When a surface Mo atom (bonded to O and 10 Mo, and to C and O of the adsorbate; 1.1 Å below the adsorbate-free surface's top heavy atom; one of 3 alike) beside intact adsorbed tricarbonyl(1,3-cyclohexadiene)ruthenium on half-monolayer (2×1) phase of O in triply coordinated sites on Mo(110) (adsorbed at an areal density of 0.89/nm²) is calculated with RPBE ΔSCF on r2SCAN+rVV10 geometries (remark: its lab check passed, but had no case like this; a bond of the surface opens), the Mo 3d5/2 BE (vs. E_F, one-point calibration to experiment) is 228.11 eV and the Mo 3d5/2 BE shift from the substrate signal is 0.22 eV.